First-principles data

With r2SCAN, we obtain for a S(i) center in θ-aluminum oxide (in the lowest form on its migration path) (remark: not checked against measurements) a relaxation volume in charge state 0 of 16.4 Å^3.